First-principles data

Task: estimate the r2SCAN result for intermetallic Y6IrZn5 (space group Cmmm).
Answer: interband ε2 at 3 eV 13 and interband ε2 at 5 eV 6.9

Q: What does r2SCAN+rVV10 give for the sodium silver chloride NaAgCl5 (space group C2/c)?
A: The absorption cross section per unit volume of a small sphere in water from 400 to 700 nm is 9.9 μm²/μm³ and the absorption cross section per unit volume of a small sphere in water from 700 to 1350 nm is 13 μm²/μm³.

Task: estimate the r2SCAN+U result for PtMnSbO6 (space group Pc).
Answer: mean atoms-in-molecules (AIM) charge on Mn 1.92 e, mean atoms-in-molecules (AIM) charge on Pt 1.72 e, mean atoms-in-molecules (AIM) charge on Sb 3.05 e and mean atoms-in-molecules (AIM) charge on O -1.11 e

Q: What does r2SCAN give for intermetallic Hf3V4Fe2 (space group P-1)?
A: The dNN(V–Fe) is 2.51 angstrom, the distance between nearest iron atoms is 2.53 angstrom, the dNN(Hf–Fe) is 2.92 angstrom and the dNN(Hf–V) is 2.93 angstrom.